Simulation summary

[HSE06 + SOC] Bi2Ge3S6 in C2/m, hole-type charge carriers: maximum power factor divided by relaxation time at 300 K = 5.6 ×10¹⁰ W/(m K² s), maximum power factor divided by relaxation time at 600 K = 11 ×10¹⁰ W/(m K² s), maximum power factor divided by relaxation time at 900 K = 15 ×10¹⁰ W/(m K² s)
[r2SCAN] vanadium aluminum carbide/F-terminated diamond(001) interface: interfacial energy = -2.09 J/m²
[r2SCAN] a-Al0.9Ga0.1O1.5/InAlAs2 interface (remark: a learned potential made the glass; this method failed its lab check): insulator mass density ρ = 3.172 g/cm^3, insulator ε∞ = 2.747
[r2SCAN+rVV10] tantalum phosphide (001)/rhombohedral gallium oxide (01-12) interface (remark: this method failed a lab check: work of separation): work of separation (WoS) = 1.95 J/m²
[r2SCAN + SOC] CaFe2Al2C in P4/mmm: Fe orbital moment for magnetization along [110] = 0.040 μ_B, Fe orbital moment for magnetization along [1 −1 0] = 0.045 μ_B
[r2SCAN + SOC] V6SnGe in Pm-3: MAE per unit volume = 0.024 MJ/m³, MAE = 0.0086 meV per magnetic atom
[r2SCAN] MgAuGa5 in P4/mmm: EFG Vzz (Au) = 6.52 ×10²¹ V/m², η of the EFG at Au = 0.00
[r2SCAN+U] EuMnI4 in P2/m: Curie–Weiss θ = -3.0 K
[r2SCAN+rVV10] BaOsO4Br in C2/m, 189Os Mössbauer effect: quadrupolar coupling constant at the Os nucleus = 15.19 mm/s, EFG Vzz (Os) = 21.3 ×10²¹ V/m², η of the EFG at Os = 0.15
[r2SCAN + SOC] TaFeNiRh in Pmmm: m_orb(Fe) for M ∥ a = 0.055 μ_B, m_orb(Ni) for M ∥ a = -0.005 μ_B, m_orb(Rh) for M ∥ a = 0.010 μ_B, m_orb(Fe) for M ∥ b = 0.043 μ_B
[r2SCAN + SOC] SrAg2V4O12 in P4/nbm, hole-type charge carriers (remark: The holes are so heavy that they may hop rather than move in bands, which the calculation assumes): maximum power factor divided by relaxation time at 300 K = 4.8 ×10¹⁰ W/(m K² s), maximum power factor divided by relaxation time at 600 K = 4.5 ×10¹⁰ W/(m K² s), maximum power factor divided by relaxation time at 900 K = 3.8 ×10¹⁰ W/(m K² s)
[HSE06] Cs3Cu2CdBr9 in P-3m1: calculated band gap = 0.85 eV
[r2SCAN + SOC] W4Cr9 in R-3m: MAE per unit volume = -2.83 MJ/m³, MAE = -1.5 meV per magnetic atom
[r2SCAN] a-Sc2O3/1L tungsten diselenide interface (remark: a learned potential made the glass; this method failed its lab check): insulator mass density ρ = 3.718 g/cm^3, insulator ε∞ = 4.258
[HSE06] MgZnSn2As4 in I-4, O on As's site (remark: further charges may be stable): ε(+/-) − Ev = 0.69 eV, Ec − ε(+/-) = 0.29 eV
[r2SCAN with HSE06 band edges] BaZn2(AsO4)2 in P2_1/c, chromium dopant on a zinc site (Cr_{Zn}), 4e site (0.08, 0.69, 0.06) (remark: further charges may be stable): Ec − ε(0/-) = 0.99 eV
[r2SCAN + SOC] YFe5Ga7 in Imm2: Y orbital magnetic moment (spin quantization axis along c) = -0.006 μ_B, m_orb(Y) for M ∥ a = -0.014 μ_B
[r2SCAN+U] Mn2(SO4)3 (dimanganese trisulfate) in R-3, T = 600 K: median heat-carrier MFP = 13 nm, median heat-carrier lifetime = 3.7 ps
[r2SCAN] η′-Cu6Sn5, neutral missing tin atom (v_{Sn}), Wyckoff position 4e at (0, 0.8, 0.25), Sn-rich limit (remark: ends as Cu on Sn's site, 4.7 Å from a vacancy of Cu): formation energy E_f = 0.52 eV
[r2SCAN] Sc3IrGa2AlGe2 in Amm2, 193Ir Mössbauer spectrum: quadrupole splitting (QS) at the Ir site = -0.90 mm/s, EFG Vzz (Ir) = -5.84 ×10²¹ V/m², η of the EFG at Ir = 0.13
[r2SCAN with HSE06 band edges] Sr2LaGaO5 in Fmmm, antisite gallium on the lanthanum sublattice (Ga_{La}), at the defect's most favorable μ limit: ΔEf(q = +1) with the Fermi energy at the VBM = 0.70 eV
[r2SCAN with HSE06 band edges] Ca2ZrO4 in Pbam, cobalt dopant on a zirconium site (Co_{Zr}) (remark: further charges may be stable): Ec − ε(2-/3-) = 0.09 eV
[HSE06] skutterudite Ge3Ir2S3, chlorine dopant on a sulfur site (Cl_{S}), site (0.03, 0.19, 0.83), multiplicity 18, Wyckoff letter f: ε(+/0) − Ev = 1.12 eV, Ec − ε(+/0) = 0.47 eV, ε(0/-) − Ev = 1.18 eV, Ec − ε(0/-) = 0.41 eV
[r2SCAN] BaIrF6 (barium hexafluoroiridate(IV)) in R-3m: calculated SOC-corrected band gap = 0.82 eV